{"compound": "InAgMg2Ba", "space_group": "I4mm", "system": "Zn_{Ag} defect, 20% Zn doping", "method": "GGA-PBEsol", "electronic DOS in a window of about ±0.4 eV centered on the Fermi energy [states/eV per atom]": 0.715}
{"compound": "Mo3Ta2S10", "space_group": "Cm", "method": "rVV10", "formation energy per atom [eV atom⁻¹]": -1.04}
{"compound": "cubic trivanadium silicide", "system": "Be_{Si} defect, on 1 of 8 sublattice sites", "method": "rSCAN", "electronic DOS in a window of about ±0.4 eV centered on the Fermi energy [states/eV per atom]": 1.232}
{"compound": "Ga2CuZr6", "space_group": "P-62m", "method": "r2SCAN meta-GGA", "formation energy per atom [eV atom⁻¹]": -0.36}
{"compound": "TiZr2Te6", "space_group": "C2/m", "system": "nanosheet, 1 layer thick", "method": "HSE06+D3(BJ)", "E_vac − EF [eV]": 4.84}
{"compound": "Al3InAsSb3", "space_group": "Amm2", "system": "Al_{In}^0 defect, cell size N_atoms = 32", "method": "HSE06 hybrid DFT", "computed largest energy gap near the Fermi level [eV]": 1.004, "computed HOMO-LUMO gap [eV]": 1.004}
{"compound": "HfTiZr8In2", "space_group": "C2/m", "method": "HSE06 hybrid DFT", "volume [A^3/atom]": 22.2}
{"compound": "Ni3CoVSi7", "space_group": "Amm2", "system": "Sb_{Si} defect (site 3 of 5), on 1 of 14 sublattice sites", "method": "PET-OMat-S (machine-learned potential)", "substitution energy E_sub [eV]": 1.52}
{"compound": "MnRhSb", "space_group": "F-43m", "system": "In substituting for Sb, 1 in 8", "method": "r2SCAN meta-GGA", "electronic DOS in a window of about ±0.4 eV centered on the Fermi energy [states/eV per atom]": 0.598, "spin polarization near EF [%]": -1.77, "total magnetization of the cell [μ_B]": 30.35, "largest local magnetic moment (spin contribution) [μ_B]": 4.160}
{"compound": "In4Al3P2As5", "space_group": "Cm", "system": "Si substituting for As (site 1 of 5), 1 in 15", "method": "DFT-LDA", "remark": "doubtful: it includes the strain energy of another functional's geometry", "substitution energy E_sub [eV]": 1.80}
{"compound": "Mg3HgSe4", "space_group": "Pmn21", "system": "Ag substituting for Hg, 1 in 4", "method": "HLE16", "computed largest energy gap near the Fermi level [eV]": 2.354, "computed HOMO-LUMO gap [eV]": 0.000}
{"compound": "AlZnMg3(1 0 0)", "space_group": "C2/m", "system": "10.4-Å-thick slab", "method": "rev-vdW-DF2", "E_vac − EF [eV]": 3.57}
{"compound": "Al3AgCu3", "space_group": "P1", "method": "rev-vdW-DF2", "remark": "doubtful: it includes the strain energy of another functional's geometry", "mixing enthalpy with respect to R3 Ag4Al3 and R3 Cu4Al3 [meV atom⁻¹]": 20.34}
{"compound": "Ga2PAs", "system": "(0001) surface slab, roughly 13 angstroms thick", "method": "GGA-PBEsol", "computed electronic band gap [eV]": 0.00}
{"compound": "gallium(III) sulfide(0 1 0)", "space_group": "Cm", "system": "7.3-Å-thick slab", "method": "SevenNet-l3i5+D3(BJ) (machine-learned potential)", "surface energy [J/m²]": 0.47}
{"compound": "Li5CuO4", "space_group": "C2/m", "system": "(100) surface, 8.9 Å film", "method": "WC", "ionization potential (IP) [eV]": 5.44}